{"compound": "Ni4Au2Sn7", "space_group": "C2/m", "system": "(100) surface, 19.7 Å film", "method": "r2SCAN+rVV10", "work function φ [eV]": 4.61}
{"compound": "Ba₂Cu₃O₅", "space_group": "Immm", "system": "(010) slab, 7.9 Å thin film", "method": "BEEF-vdW", "work function φ [eV]": 4.13}
{"compound": "BiIrY", "space_group": "P6̄2m", "system": "(101̄0) slab, 13.1 Å thin film", "method": "r2SCAN+SOC", "work function φ [eV]": 3.23}
{"compound": "Al₅NiRh₆", "space_group": "Cmmm", "system": "(010) slab, 18.8 Å thin film", "method": "GGA-PBEsol", "work function φ [eV]": 4.96}
{"compound": "CaN₆Zr₅", "system": "(010) slab, film thickness ~15 Å, {110}-oriented with respect to the parent cubic axes, O in place of the outermost N", "method": "GGA-PBEsol", "work function φ [eV]": 3.05}
{"compound": "CoNi₂Si₄Ti₂", "space_group": "P3m1", "system": "(112̄0) slab, 3.8 Å thin film", "method": "GGA-PBEsol", "work function φ [eV]": 4.36}
{"compound": "AuSc₄Se₃", "space_group": "P2/c", "system": "(010) slab, 7.7 Å thin film", "method": "HISS", "work function φ [eV]": 3.47}
{"compound": "Al₃GaLa", "space_group": "I4mm", "system": "(100) slab, 4.3 Å thin film", "method": "GGA-PBEsol", "work function φ [eV]": 4.14}
{"compound": "americium phosphide (AmP)", "space_group": "Fm3̄m", "system": "(110) slab, 8.0 Å thin film", "method": "PBEsol+D4", "work function φ [eV]": 3.22}
{"compound": "CoV₁₁", "space_group": "Immm", "system": "(001) slab, 18.4 Å thin film", "method": "LDA", "work function φ [eV]": 5.14}
{"compound": "NiRh₃", "space_group": "Pm3̄m", "system": "(111) slab, 10.7 Å thin film", "method": "v2-sregTM", "remark": "doubtful", "work function φ [eV]": 5.13}
{"compound": "La₈PdSn₂", "space_group": "C2/m", "system": "(001) slab, 6.4 Å thin film", "method": "AM05", "work function φ [eV]": 2.38}